Simulation summary

- ScMgAuZn (space group F-43m, cubic), 197Au Mössbauer spectrum: DFT-r2SCAN Mössbauer quadrupole splitting of gold 0.00 mm/s
- Rh2AuIn (space group Fm-3m, cubic), 197Au Mössbauer spectrum: DFT-r2SCAN Mössbauer quadrupole splitting of gold 0.00 mm/s
- LaMgAgAu (space group F-43m), 197Au Mössbauer spectrum: DFT-r2SCAN Mössbauer quadrupole splitting of gold 0.00 mm/s
- ScNiAuIn (space group F-43m), 197Au Mössbauer spectrum: DFT-r2SCAN Mössbauer quadrupole splitting of gold 0.00 mm/s
- Sc2CuAu (space group Fm-3m, cubic), 197Au Mössbauer spectrum: DFT-r2SCAN Mössbauer quadrupole splitting of gold 0.00 mm/s
- Li3Au (space group Fm-3m), 197Au Mössbauer spectrum: DFT-r2SCAN Mössbauer quadrupole splitting of gold 0.00 mm/s
- ThCu4Au (space group F-43m, cubic), 197Au Mössbauer spectrum: DFT-r2SCAN Mössbauer quadrupole splitting of gold 0.00 mm/s
- Mg7Au (space group Fm-3m), 197Au Mössbauer spectrum: DFT-r2SCAN Mössbauer quadrupole splitting of gold 0.00 mm/s
- TiAuIn (space group F-43m, cubic), 197Au Mössbauer spectrum: DFT-r2SCAN Mössbauer quadrupole splitting of gold 0.00 mm/s
- TiPtAuZn (space group F-43m, cubic), 197Au Mössbauer spectrum: DFT-r2SCAN Mössbauer quadrupole splitting of gold 0.00 mm/s
- DyNi4Au (space group F-43m, cubic), 197Au Mössbauer spectrum: DFT-r2SCAN Mössbauer quadrupole splitting of gold 0.00 mm/s